First-principles data

SnPbCTe [R3m] (+1% uniaxial strain parallel to [112̄0]) was studied in rev-vdW-DF2, where its ⟨ε⊥⟩ equals -0.346 %.

ordered In₀.₅GaAl₀.₅Se₃ [R3] (-2% uniaxial strain parallel to [0001]) was studied in DFT-PBEsol, where its ⟨ε⊥⟩ equals 0.517 %.

Bi₂ZrMg [R3̄m] (-0.5% uniaxial strain parallel to [0001]) was studied in DFT-PBEsol, where its ⟨ε⊥⟩ equals 0.193 %.

ordered Mg₀.₂₅Zn₀.₇₅S₀.₇₅Se₀.₂₅ [R3m] (+1% uniaxial strain parallel to [11̄00]) was studied in DFT-PBEsol, where its ⟨ε⊥⟩ equals -0.305 %.

Within PBE+D3(BJ), GaIn₅Se₅S [P3m1] (-1.5% uniaxial strain parallel to [11̄00]) is found to have a ⟨ε⊥⟩ of 0.416 %.

Ru2Co2NiSi10 [R3m] (-0.75% uniaxial strain along [0001]) was studied in DFT-PBE, where its ⟨ε⊥⟩ equals 0.233 %.

Within DFT-PBEsol, ordered Hg₀.₅Zn₀.₅S₀.₅Se₀.₅ [R3m] (-1% uniaxial strain parallel to [0001]) is found to have a ⟨ε⊥⟩ of 0.306 %.

ZnNiLa₂O₆ [R3̄] (+3% uniaxial strain parallel to [0001]) was studied in DFT-PBEsol, where its ⟨ε⊥⟩ equals -0.937 %.

silicon carbide (SiC) [R3̄m] (+0.8% uniaxial strain parallel to [112̄0]) was studied in DFT-PBE, where its ⟨ε⊥⟩ equals -0.097 %.

NdBa₂SbO₆ [R3̄] (-1.2% uniaxial strain parallel to [0001]) was studied in DFT-PBEsol, where its ⟨ε⊥⟩ equals 0.354 %.

Within DFT-PBE, beta-Ge3N4 [P63/m] (+1.6% uniaxial strain along [0001]) is found to have a ⟨ε⊥⟩ of -0.316 %.

Pt₃VSe₈ [P3̄m1] (+2% uniaxial strain parallel to [11̄00]) was studied in PBE+D3(BJ), where its ⟨ε⊥⟩ equals -0.708 %.

Within DFT-PBE, Ta2NbCo9 [P4/mmm] (+1.5% uniaxial strain along [110]) is found to have a ⟨ε⊥⟩ of -0.368 %.

Within DFT-PBE, Al3NPAs [P3m1] (+0.75% uniaxial strain along [0001]) is found to have a ⟨ε⊥⟩ of -0.187 %.

Within PBE+D3(BJ), ordered GaTe₀.₂₅Se₀.₅S₀.₂₅ [R3m] (-0.75% uniaxial strain parallel to [112̄0]) is found to have a ⟨ε⊥⟩ of 0.179 %.

Within DFT-PBEsol, rutile VO2 [P42/mnm] (-2% uniaxial strain along [001]) is found to have a ⟨ε⊥⟩ of 0.562 %.

Within DFT-PBE, Ti₂Si₃C₅ [P3m1] (+1.6% uniaxial strain parallel to [11̄00]) is found to have a ⟨ε⊥⟩ of -0.341 %.

Within DFT-PBEsol, CoCdO₂ [P4̄m2] (+0.5% uniaxial strain parallel to [110]) is found to have a ⟨ε⊥⟩ of -0.233 %.

Within DFT-PBEsol, ordered Ge₀.₂₅Si₀.₇₅O₂ [P3] (-0.8% uniaxial strain parallel to [0001]) is found to have a ⟨ε⊥⟩ of 0.313 %.

NbMo₂N₃ [P6̄] (+1.5% uniaxial strain parallel to [0001]) was studied in DFT (r2SCAN), where its ⟨ε⊥⟩ equals -0.424 %.

alpha-gallium oxide [R3̄c] (+0.75% uniaxial strain parallel to [11̄00]) was studied in DFT-PBEsol, where its ⟨ε⊥⟩ equals -0.237 %.

MnBaSb₂ [I4/mmm] (-0.75% uniaxial strain parallel to [001]) was studied in DFT-PBEsol, where its ⟨ε⊥⟩ equals 0.212 %.

Within DFT-PBEsol, tungsten dinitride (WN₂) [P6̄m2] (-1% uniaxial strain parallel to [11̄00]) is found to have a ⟨ε⊥⟩ of 0.212 %.

CdSiSe2 [P-6m2] (-3% uniaxial strain along [0001]) was studied in rev-vdW-DF2, where its ⟨ε⊥⟩ equals 1.168 %.

hexagonal barium titanate (+1% uniaxial strain parallel to [11̄00]) was studied in DFT-PBE, where its ⟨ε⊥⟩ equals -0.231 %.

ordered Sc₀.₇₅In₀.₂₅N [R3̄m] (+0.75% uniaxial strain parallel to [11̄00]) was studied in DFT-PBE, where its ⟨ε⊥⟩ equals -0.156 %.

TiCo₆SiGe₅ [P6mm] (+1.5% uniaxial strain parallel to [0001]) was studied in DFT-PBEsol, where its ⟨ε⊥⟩ equals -0.404 %.

orthorhombic MnNiGe [Pnma] (+3.6% uniaxial strain along [010]) was studied in DFT-PBE (remark: doubtful), where its ⟨ε⊥⟩ equals -1.443 %.

sodium lanthanum titanate (NaLaTi₂O₆) [I4̄2m] (-2.25% uniaxial strain parallel to [001]) was studied in DFT-PBEsol, where its ⟨ε⊥⟩ equals 0.698 %.

Within DFT-PBEsol, HfWN2 [P-6m2] (-1.2% uniaxial strain along [0001]) is found to have a ⟨ε⊥⟩ of 0.268 %.

Within DFT-PBE, Co₉Fe [P6̄m2] (+3% uniaxial strain parallel to [11̄00]) is found to have a ⟨ε⊥⟩ of -0.884 %.

SnSeN₂S [I4̄m2] (+2% uniaxial strain parallel to [110]) was studied in DFT-PBEsol, where its ⟨ε⊥⟩ equals -0.574 %.